SrZnF4 (P4/mmm) by PET-MAD-S 1.6 (machine-learned potential) → lowest zone-centre optic mode frequency (negative when imaginary) -118.7 cm-1
InGa3Al2P6 (P3m1) by MACE-MPA-0 (machine-learned potential) → lowest zone-centre optic mode frequency (negative when imaginary) 45.71 cm-1
ZrGeTe (P4/nmm), uniaxial strain ε = -1.2% along [001] by PET-OMat-S+D3(BJ) (machine-learned potential) → lowest zone-centre optic mode frequency (negative when imaginary) 101.9 cm-1
MgIn2TiS6 (R3) by PBEsol → lowest zone-centre optic mode frequency (negative when imaginary) 68.59 cm-1
γ-CuBr (F-43m), +1.6% [110] uniaxial strain, lateral dimensions fixed by BLYP → lowest zone-centre optic mode frequency (negative when imaginary) 99.21 cm-1
Hf2Ti2AlN5 (Imm2) by MACE-MPA-0 (machine-learned potential) → lowest zone-centre optic mode frequency (negative when imaginary) 89.10 cm-1
GaS (P63mc) by r2SCAN+D3(BJ)-ATM → lowest zone-centre optic mode frequency (negative when imaginary) 14.64 cm-1, average electronic part of the relative permittivity 5.822, long-wavelength refractive index n_∞ averaged over polarisation directions 2.413; vs experiment: GaS (P63/mmc): refractive index = 2.715 (at 633 nm); GaS (hexagonal, P63/mmc): electronic permittivity = 6.7 (in the basal plane)
ordered InP0.25As0.5Sb0.25 (Cm) by PBEsol → lowest zone-centre optic mode frequency (negative when imaginary) 35.21 cm-1
NiSi (Pmmn), -1.2% uniaxial strain along [010] by r2SCAN → lowest zone-centre optic mode frequency (negative when imaginary) 185.7 cm-1
ordered Ca0.5Sr0.5O2 (I422), uniaxial strain ε = +1.5% along [001] by CHGNet 0.3.0 (machine-learned potential) → lowest zone-centre optic mode frequency (negative when imaginary) 96.14 cm-1
MgYAuPb (F-43m), +1% biaxial strain in the (001) plane by PBE → lowest zone-centre optic mode frequency (negative when imaginary) 52.46 cm-1
Al2Ni (P-3m1) by revPBE → lowest zone-centre optic mode frequency (negative when imaginary) 166.4 cm-1
ordered Si0.5Sn0.5 (P63mc) by r2SCAN → lowest zone-centre optic mode frequency (negative when imaginary) 52.41 cm-1
Si3Ge (P-4m2) by MACE-MPA-0 (machine-learned potential) → lowest zone-centre optic mode frequency (negative when imaginary) 135.4 cm-1
Ta2Si (I4/mcm), ε_biax = +2% in the (100) plane by MACE-MPA-0 (machine-learned potential) → lowest zone-centre optic mode frequency (negative when imaginary) 84.92 cm-1
ZnSiSb2 (R3m) by PBE+D3(BJ) (remark: doubtful: differences from other cells or methods may come from unequal k-meshes, smearings or other settings) → lowest zone-centre optic mode frequency (negative when imaginary) 40.95 cm-1